crystal, symmetry, theory, net magnetic moment μ [μB/atom]
Mn3CoNi2, P-3m1, r²SCAN, 2.3
Pt2Au4Zn, "I4/mmm, tetragonal", r²SCAN, 0.0
Ti4Ta3C4N3, "R-3m, rhombohedral", r²SCAN, 0.0
KCaBr5, "Pnma, orthorhombic", HSEsol, 0.0
Na5Ca3SbN, "P4mm, tetragonal", r²SCAN, 0.0
Sr2Y2N3, R-3m, r²SCAN, 0.0
Ti2RuRh, "Fm-3m, cubic", PBEsol, 0.0
Ca2CdZnTi4O12, Pmmn, r²SCANh, 0.0
nitrosyl hexafluorophosphate, "Pa-3, cubic", r²SCAN+rVV10, 0.0
GeSi, P21, r²SCAN, 0.0
Pa2BeB10, "Cmmm, orthorhombic", r²SCAN, 0.0
W23Si44Bi8As2, "P4/mmm, tetragonal", r²SCAN, 0.0
LiBa3CeMgCd4As7, "Pm, monoclinic", r²SCAN, 0.0
CuPt-ordered InAlP2, "R3m, rhombohedral", r²SCAN, 0.0
Ni7Pd, "P4/mmm, tetragonal", r²SCAN, 0.7
Re2RuIr, "P-6m2, hexagonal", r²SCAN, 0.0